compound & space group & system & method & remark & result \\
\hline
the aqueous conversion of [Zn(OH)3(H2O)]⁻ (distorted tetrahedral, singlet) to [Zn(OH)3]⁻ (trigonal planar, singlet) & - & balanced by liquid water & PBE0-D3(BJ)/SMD//B3LYP-D4 with no outer waters & not checked against measurements & standard Gibbs energy change at 25 °C 2.5 kJ/mol \\
Li2In & Cmcm & r2SCAN structure, axes c < a < b & r²SCAN with spin–orbit coupling + Boltzmann transport with a constant mean free path & not checked against measurements & transverse orbital magnetoresistance Δρ/ρ (averaged over three axes, with field times mean free path at 100 T nm) 1.7 %; transverse orbital magnetoresistance Δρ/ρ (averaged over three axes, with field times mean free path at 1000 T nm) 37 %; longitudinal orbital magnetoresistance Δρ/ρ (averaged over three axes, with field times mean free path at 100 T nm) 0.37 %; longitudinal orbital magnetoresistance Δρ/ρ (averaged over three axes, with field times mean free path at 1000 T nm) 11 % \\
gaseous Ni(EtCp)2 & - & name: bis(ethylcyclopentadienyl)nickel & r²SCAN-D4//ωB97X-D3(BJ) & the singlet is spin-contaminated, so the true gap is probably about twice this & electronic energy of the singlet relative to the triplet 0.34 eV \\
the gas-phase dissociative electron attachment e⁻ + Ru(allyl)(CO)2 → Ru(CO)2 + allyl⁻ & - & - & B2GP-PLYP-D3(BJ)//ωB97X-D3(BJ) & not checked against measurements & thermochemical threshold energy at 0 K 2.63 eV \\
native cobalt oxide, modelled as wurtzite CoO(0001) with 5.7 bridging OH/nm² & - & reaction HfCl4 → HfCl3* + Cl* at a full inhibitor layer of aniline (bound by aniline + OH* → C6H6N* + H2O; 3.6 per nm²), less one molecule per cell,, in-plane cell area 1.40 nm² & HSE06-D3(BJ)//r²SCAN+rVV10 & not checked against measurements & transition-state energy (relative to the separated reactants) -2.74 eV; activation barrier (from the adsorbed state) 0.19 eV; shift of the transition-state energy by the inhibitor (inhibited less uninhibited surface, each at its best site) 0.23 eV; reaction energy (from the separated reactants to the adsorbed products) -2.86 eV \\
bare TiN(100) surface relative to an amorphous Si$_{3}$N$_{4}$ surface with NH$_{2}$ and NH densities of 4.3 and 4.3 nm⁻² & - & initial uptake of bis(ethylcyclopentadienyl)ruthenium after the inhibitor acetylacetone (enol) (100 Pa; a full layer wherever it stays), precursor pressure of 10 Pa & transition-state theory on rev-vdW-DF2//r²SCAN+rVV10 (no better than guessing on published processes) & this method missed its lab check on sticking probabilities; first steps on ideal surfaces, not a film's selectivity; one patch of a glass that a learned potential made; the slab has a lower form; this approach missed its lab check on selectivity; uptake on Si3N4 is rough; uptake on TiN(100) is rough & log10 of the uptake rate on TiN(100) over that on Si3N4 (150 °C) -70.0; log10 of the uptake rate on TiN(100) over that on Si3N4 (250 °C) -56.6; log10 of the uptake rate on TiN(100) over that on Si3N4 (350 °C) -47.4 \\
germanium (100)-(2×1) with a single chlorine on each dimer atom & - & etch step (*Ge)2(*GeCl)GeCl → the surface without it + GeCl2(g) (GeCl2 leaving, with its neighbour's Cl), 1.28 nm² slab cell & r²SCAN+rVV10 & the saddle covers only part of the step & zero-point correction to the activation barrier -0.06 eV \\
amorphous Ga-Zn oxide (Ga:Zn = 2:1) & - & O atom (bonded to 2 Ga; 2.78 Å from the defect) at an O vacancy holding one H (charge +1; as H on metal; the missing O was bonded to 3 Ga; nearest metals Ga at 1.9 Å, Ga at 2.4 Å, Ga at 2.6 Å, Ga at 3.0 Å and Zn at 3.3 Å) & HSE06 on r²SCAN geometries & such values missed their lab check; a learned potential made the glass; includes a lasting rearrangement of the glass & quadrupole coupling C_Q of ¹⁷O -5.52 MHz \\
(101)-oriented α-cristobalite SiO$_{2}$ with a single-silanol surface concentration of 4.9 × 10¹⁴ cm⁻² & - & adsorbed product of the step O-MoOCl3* + NH3 → O-MoOCl2(NH2)* + HCl (earlier: MoOCl4 binds at O-H and loses Cl as HCl), surface coverage 0.61 nm⁻² & r²SCAN on r²SCAN+rVV10 geometries & the product may have lower forms & shift of the vacuum level by the adsorbate (relative to the adsorbate-free surface) 0.16 eV \\
a-HfO$_{2}$ slab with 6.7 surface OH per nm² & - & reaction O-H* + SiPh(OMe)3 → O-SiPh(OMe)2* + MeOH (SiPh(OMe)3 = trimethoxy(phenyl)silane), in-plane cell area 1.19 nm² & HSE06-D3(BJ)//r²SCAN+rVV10 & r2SCAN+rVV10 missed its lab check on barriers; one patch of a glass that a learned potential made; the saddle covers only part of the step & transition-state energy (relative to the separated reactants) -1.06 eV \\
monoclinic ZrO2 & P21/c & interstitial H, charge 0, spin 1/2, about C1 symmetry, nucleus: O with 4 Zr at 2.15 to 2.29 Å, 2.15 Å from the atom with the most spin & HSE06 & this charge is never the stable one; the sign means little, as η is near 1 & quadrupole coupling eQVzz/h of ¹⁷O 0.34 MHz; field-gradient asymmetry η 0.98 \\
β-Si3N4 & P63/m & vacancy of Si, charge -3, spin 1/2, about Cs symmetry, nucleus: N with 2 Si at 1.65 to 1.66 Å, with the most spin & r²SCAN on HSE06 geometries & - & quadrupole coupling eQVzz/h of ¹⁴N 4.70 MHz; net spin on the atom (in its Voronoi cell) 0.705 electrons \\
TiN & Fm-3m & substitutional Hf on the Ti site at the maximum of the generalized stacking fault energy (GSFE) curve for 1/2[1-10] slip on the (110) plane & r2SCAN & not checked against measurements & segregation energy (on the site nearest the fault plane, negative if bound) 0.112 eV; segregation energy (on the lowest site near the fault, negative if bound) 0.032 eV \\
amorphous 1:1:2 indium-gallium-zinc oxide & - & Ga atom (bonded to 4 O; 3.76 Å from the defect) at an O vacancy (charge 0; the missing O was bonded to 1 In, 1 Ga and 2 Zn; nearest metals In at 1.5 Å, Zn at 2.2 Å, Zn at 2.3 Å, Ga at 2.7 Å and Zn at 3.5 Å) & HSE06 on r²SCAN geometries & such values missed their lab check; a learned potential made the glass & quadrupole coupling C_Q of ⁷¹Ga -7.7 MHz \\
zinc-blende GaP & F-43m & interstitial H, in its lowest form at each charge & HSE06 & not checked against measurements & transition level above valence band (+1/-1) 1.31 eV; pressure coefficient of the transition level's height above the valence band (+1/-1) -30 meV/GPa; pressure coefficient of the transition level's depth below the conduction band (+1/-1) 10 meV/GPa \\
aqueous reaction H11N5Si3 (SMILES N[Si]1(N)N[SiH2]N[SiH2]N1) + H2O → Si(OH)(NH2)2(NHSiH2NHSiH2NH2) & - & pure water as a continuum only, non-dissociated solutes at 1 mol/L & ωB97M-V/C-PCM//B3LYP-D4 & checked against only a few measurements & Gibbs energy of reaction at 25 °C -31.9 kJ/mol \\
amorphous InGaZnO$_{4}$ quenched at 3 K/ps & - & O atom (neighbours Ga at 1.87 Å (which has 5 O), Zn at 1.91 Å (4 O), In at 2.05 Å (5 O); 2.52 Å from the defect) at interstitial H (charge 0; as H on metal; nearest metals Zn at 1.8 Å, Ga at 2.7 Å, Zn at 2.8 Å, Ga at 3.1 Å and Ga at 3.2 Å) & HSE06 on r²SCAN geometries & a learned potential made the glass; this form is never the stable one in HSE06 & isotropic ¹⁷O hyperfine coupling -26.8 MHz; principal ¹⁷O hyperfine value (smallest in size) -16.9 MHz; principal ¹⁷O hyperfine value (middle in size) -17.4 MHz; principal ¹⁷O hyperfine value (largest in size) -46.2 MHz \\
process e⁻ + Ga(NH$_{2}$)$_{3}$ → Ga(NH$_{2}$)$_{2}$ + NH$_{2}$⁻ (dissociative attachment, gas phase) & - & - & B2GP-PLYP-D3(BJ)//ωB97X-D3(BJ) & not checked against measurements & thermochemical threshold energy at 0 K 3.17 eV \\
the gas-phase dissociative ionization e⁻ + WCl2Br2 → WClBr2⁺ + Cl + 2 e⁻ & - & - & r²SCAN-D4//ωB97X-D3(BJ) & not checked against measurements; a ground state's spin is unsure & thermochemical threshold energy at 0 K 11.93 eV \\
surface reaction CH$_{2}$C(CH$_{2}$)CH$_{2}$O(ads) + O(ads) → CH$_{2}$C(CH$_{2}$)CHO(ads) + OH(ads) on Ru(0001) & - & - & r²SCAN+rVV10//rev-vdW-DF2 & the same calculation in rev-vdW-DF2 missed its lab check & activation barrier from the separately adsorbed reactants 1.68 eV \\
gas-phase reaction ZnMe(StBu) → ZnMe(SH) + Me2C=CH2 & - & - & transition-state theory on PBE0-D3(BJ) & not checked against measurements & log10 of the high-pressure rate constant in s⁻¹ (200 °C) -10.0; log10 of the high-pressure rate constant in s⁻¹ (300 °C) -5.7; log10 of the high-pressure rate constant in s⁻¹ (400 °C) -2.7 \\
the reaction Ni(CH2CHCH2)2(g) + SiH3CH3(g) → NiSi(s) + 7/2 C2H2(g) + 9/2 H2(g) & - & - & RPBE//rev-vdW-DF2 & this method missed its lab check, putting depositions too far uphill & electronic reaction energy 6.86 eV; reaction free energy with each gas at 1 bar (200 °C) 2.21 eV; reaction free energy with each gas at 1 bar (300 °C) 1.42 eV; reaction free energy with each gas at 1 bar (400 °C) 0.61 eV \\
the reaction TiF4* → TiF3* + F* on Si-terminated C54-TiSi2(111) precovered with 17.6 Ti per nm² & - & 1.36 nm² cell & harmonic transition-state theory on optB88-vdW//rev-vdW-DF2 & the same calculation in rev-vdW-DF2 missed its lab check on clean surfaces' barriers; the saddle has no imaginary mode on a rigid slab; may be too fast, as any rise to the separated fragments isn't counted & log10 of the reaction probability per collision from the gas (300 °C) 0.0 \\
gaseous BOF & - & name: fluorooxoboron & ωB97M-V//ωB97X-D3(BJ) & the ion is at best metastable & B 2s share of the extra electron's orbital in the relaxed anion 36 %; B 2p share of the extra electron's orbital in the relaxed anion 22 %; O 2p share of the extra electron's orbital in the relaxed anion 14 %; F 2p share of the extra electron's orbital in the relaxed anion 6 %; share of the extra electron's orbital in the relaxed anion that lies outside the free atoms' occupied shells 21 %; root-mean-square radius of the extra electron's orbital in the relaxed anion 2.0 Å \\
gas-phase dissociative electron attachment e⁻ + Hf(tBu)Cl3 → Hf(tBu)Cl2⁻ + Cl & - & - & ωB97M-V//ωB97X-D3(BJ) & not checked against measurements & thermochemical threshold energy at 0 K 4.47 eV \\
amorphous In-Ga-Zn oxide (In:Ga:Zn = 2:3:1) & - & O atom (bonded to 2 Ga and 1 Zn; 3.43 Å from the defect) at interstitial H (charge -1; as H on metal; nearest metals Ga at 1.5 Å, Ga at 1.9 Å, Ga at 3.1 Å, Ga at 3.6 Å and In at 3.8 Å) & r2SCAN & not checked against measurements; a learned potential made the glass; usually not the lowest form at this charge; includes a lasting rearrangement of the glass; without the cell's charged background, about 0.2 eV higher per unit of positive charge; with the core hole its sign may differ & initial-state O 1s binding-energy shift (relative to its element's mean in the defect-free film) -0.01 eV; initial-state O 1s binding-energy shift (relative to the same atom without the defect) 0.40 eV \\
GaAs (F-43m) with Bi on 1.56% of the As sites (3.4×10²⁰ cm⁻³) & - & periodic array of neutral dopants, at the undoped r2SCAN lattice, no spin-orbit coupling & r2SCAN & not checked against measurements & band velocity relative to the undoped band's (corrected for the array's band folding, conduction band, at the level that one electron per dopant would reach) 1; spectral weight kept by the unfolded band (conduction band, at the level that one electron per dopant would reach) 99 %; share of the band on Bi (conduction band, at the level that one electron per dopant would reach) 0.4 %; share of the band on the replaced atom before doping (conduction band, at the level that one electron per dopant would reach) 0.6 % \\
LuMo$_{6}$Se$_{8}$ Chevrel phase & - & r2SCAN-optimized geometry & LAK & - & ballistic conductance per area (across the (0001) plane) 0.228 ×10¹⁵ S/m²; ballistic conductance per area (across the (10-10) plane) 0.0903 ×10¹⁵ S/m²; ballistic conductance per area (across the (11-20) plane) 0.0916 ×10¹⁵ S/m²; ballistic conductance per area (across the (10-11) plane) 0.149 ×10¹⁵ S/m² \\
gaseous WOCl3 & - & - & ωB97M-V//ωB97X-D3(BJ) & - & ground-state spin multiplicity 2 \\
a-In$_{2}$O$_{3}$ & - & In atom (bonded to 4 O and 1 H; to 5 O without the defect; 1.92 Å from the defect) at an O vacancy holding two H (charge 0; as two H on metals; the missing O was bonded to 4 In; nearest metals In at 2.1 Å, In at 2.4 Å, In at 2.7 Å, In at 2.8 Å and In at 3.5 Å) & LAK on r²SCAN geometries & such values missed their lab check, which had only other elements; a learned potential made the glass; includes a lasting rearrangement of the glass & quadrupole coupling C_Q of ¹¹⁵In 258 MHz \\
orthorhombic Ni$_{2}$Ge & - & DFT-r2SCAN optimised structure, b$_{0}$ < a$_{0}$ < c$_{0}$ & LAK & - & ballistic conductance per area (across the (111) plane) 0.622 ×10¹⁵ S/m² \\
A15 V$_{3}$Sb & - & r2SCAN-optimized geometry & PBEsol + Boltzmann transport with a constant mean free path & the same calculation in r2SCAN missed its lab check & apparent carrier density from the size of the mean Hall coefficient at 295 K 1.00 ×10²² cm⁻³; Hall mobility at 295 K per nm of mean free path 2.33 cm²/(V s) \\